Q: What does hybrid DFT (HSE06) give for Sr2CN2H2 in P-3m1, trigonal?
A: The single-crystal elastic constant C13 is 31.88 GPa, the single-crystal elastic constant C33 is 99.00 GPa, the single-crystal elastic constant C44 is 9.98 GPa, the polycrystalline Poisson's ratio ν (Hill average) is 0.334, the longitudinal sound velocity v_l (polycrystalline) is 4.860 km s⁻¹ and the polycrystalline transverse sound velocity is 2.425 km s⁻¹.